First-principles data

HSE06 on r2SCAN+rVV10 geometries run on α-In2Se3-like monolayer In2Te3, polar starting point (bottom metal in tetrahedra, top metal in octahedra), relaxed (remark: not checked against measurements) finished: out-of-plane dipole moment per unit area P_2D (positive upward) = -9.11 pC/m, V(top vacuum) − V(bottom vacuum) = -1.029 V